Relaxed structures from a DFT study of perovskite BaZrO3 with 1 Ga for Zr and 1 F for O in 8 formula units; lowest arrangement found, stress-free

They can include metastable forms, forms that only their symmetry keeps from distorting, and reference structures, such as a clean host or a free molecule. Many lattices were held, and may come from another functional. Learned potentials proposed many of the starting structures, and made any amorphous part.

A crystal, started in the perovskite structure (Ba8GaZr7O23F), loosely relaxed in PBEsol with the lattice free:
{"group": "Pm", "cell": {"a": 8.283, "b": 8.313, "c": 8.359, "beta": 90.02}, "sites": [["Ba", "2c", 0.495, 0.2533, 0.996], ["Ba", "2c", 0.4984, 0.2497, 0.5072], ["Ba", "2c", 0.9978, 0.2512, 0.5077], ["Ba", "2c", 0, 0.2525, 0.997], ["F", "1b", 0.2365, 0.5, 0], ["Ga", "1b", 0.2488, 0.5, 0.7342], ["O", "1a", 0.2251, 0, 0.5004], ["O", "1a", 0.2707, 0, 0.9999], ["O", "1a", 0.4971, 0, 0.2764], ["O", "1a", 0.4977, 0, 0.727], ["O", "1a", 0.7241, 0, 0.0005], ["O", "1a", 0.7708, 0, 0.5018], ["O", "1a", 0.9978, 0, 0.773], ["O", "1a", 0.998, 0, 0.2267], ["O", "1b", 0.0045, 0.5, 0.7431], ["O", "1b", 0.2595, 0.5, 0.5029], ["O", "1b", 0.4914, 0.5, 0.7628], ["O", "1b", 0.4955, 0.5, 0.2304], ["O", "1b", 0.7369, 0.5, 0.5004], ["O", "1b", 0.7593, 0.5, 0.9998], ["O", "1b", 0, 0.5, 0.255], ["O", "2c", 0.2477, 0.2559, 0.7529], ["O", "2c", 0.2477, 0.2521, 0.2428], ["O", "2c", 0.7475, 0.2504, 0.2519], ["O", "2c", 0.7479, 0.25, 0.7495], ["Zr", "1a", 0.2477, 0, 0.2502], ["Zr", "1a", 0.2478, 0, 0.7516], ["Zr", "1a", 0.7476, 0, 0.2511], ["Zr", "1a", 0.7477, 0, 0.7521], ["Zr", "1b", 0.2488, 0.5, 0.2667], ["Zr", "1b", 0.7474, 0.5, 0.2502], ["Zr", "1b", 0.7478, 0.5, 0.7516]]}

A crystal, started in the perovskite structure (8 Ba, 1 F, 1 Ga, 23 O and 7 Zr atoms), relaxed in PBEsol with the lattice free:
40
Lattice="8.2822 -0.0004 0.0001 -0.0004 8.3866 0.001 0.0001 0.001 8.2824" pbc="T T T"
Ba 4.137 4.237 0.005
Ba 8.276 4.236 0.004
O 6.285 6.262 0.003
O -0.001 2.073 1.843
O 4.136 6.25 1.996
Zr 2.066 2.078 2.073
Zr 6.207 2.084 2.074
O 2.05 4.175 2.072
O 6.223 4.185 2.078
Zr 2.066 6.281 2.074
Zr 6.207 6.283 2.074
O 2.082 8.367 2.076
O 6.19 8.37 2.07
O 8.278 6.283 2.153
O 4.132 2.106 2.304
O 6.437 2.085 4.148
Ba 4.137 4.239 4.144
Ba 8.277 4.238 4.144
O 6.128 6.271 4.145
O 1.849 2.028 4.162
O 2.134 6.293 4.198
Ba 0.009 8.327 4.167
Ba 4.113 8.327 4.157
O 4.118 2.02 5.998
O 0.049 6.289 6.146
Zr 6.207 2.078 6.215
Zr 2.066 2.217 6.215
O 2.073 4.195 6.216
O 6.2 4.176 6.211
Ga 2.066 6.133 6.215
Zr 6.207 6.281 6.215
F 2.059 8.377 6.214
O 6.214 8.367 6.22
O 4.083 6.301 6.284
O 0.013 2.035 6.432
O 1.997 6.297 8.232
O 2.283 2.026 8.267
O 5.977 2.095 8.281
Ba 0.018 8.326 8.271
Ba 4.123 8.327 8.262

A crystal, started in the perovskite structure (Ba8GaZr7O23F), relaxed in r2SCAN+rVV10 with the lattice free:
{"group": "P4", "cell": {"a": 8.319, "c": 8.397}, "sites": [["Ba", "4d", 0.247, 0.7523, 0.0065], ["Ba", "4d", 0.2499, 0.25, 0.4953], ["F", "1a", 0, 0, 0.0025], ["Ga", "1a", 0, 0, 0.2684], ["O", "1a", 0, 0, 0.4991], ["O", "1b", 0.5, 0.5, 0.0021], ["O", "1b", 0.5, 0.5, 0.5007], ["O", "2c", 0, 0.5, 0.0027], ["O", "2c", 0, 0.5, 0.502], ["O", "4d", 0.003, 0.7572, 0.2494], ["O", "4d", 0.012, 0.2477, 0.7587], ["O", "4d", 0.2494, 0.5128, 0.7508], ["O", "4d", 0.2498, 0.4966, 0.2527], ["Zr", "1a", 0, 0, 0.7354], ["Zr", "1b", 0.5, 0.5, 0.2507], ["Zr", "1b", 0.5, 0.5, 0.7516], ["Zr", "2c", 0, 0.5, 0.2511], ["Zr", "2c", 0, 0.5, 0.7524]]}

A crystal, started in the perovskite structure (8 Ba, 1 F, 1 Ga, 23 O and 7 Zr atoms), relaxed in LDA with the lattice free:
40
Lattice="8.2122 -0.0017 0.0004 -0.0017 8.3236 0.003 0.0004 0.003 8.2132" pbc="T T T"
Ba 4.098 4.206 0.005
Ba 8.206 4.201 0.005
O 6.244 6.196 0.004
O 8.211 2.033 1.793
O 2.007 4.144 2.049
O 4.099 6.176 1.969
O 6.109 8.308 2.038
Zr 2.048 2.062 2.057
Zr 6.154 2.068 2.057
O 6.196 4.153 2.078
Zr 2.048 6.234 2.058
Zr 6.154 6.236 2.058
O 2.087 8.305 2.067
O 8.207 6.261 2.15
O 4.097 2.116 2.32
O 1.8 2.015 4.128
O 6.418 2.053 4.114
Ba 4.1 4.213 4.114
Ba 8.208 4.208 4.113
O 6.062 6.24 4.113
Ba 0.01 8.261 4.137
Ba 4.075 8.263 4.125
O 2.124 6.244 4.169
O 4.083 1.991 5.918
O 6.139 4.145 6.143
O 0.053 6.239 6.088
Zr 6.155 2.062 6.164
Zr 2.05 2.199 6.164
O 2.064 4.17 6.171
Ga 2.049 6.093 6.165
Zr 6.154 6.235 6.165
O 4.043 6.265 6.241
F 2.03 8.313 6.159
O 6.17 8.305 6.188
O 0.013 2.028 6.412
O 2.295 2.005 8.199
O 5.891 2.1 8.213
O 1.971 6.259 8.16
Ba 0.021 8.26 8.201
Ba 4.086 8.262 8.191
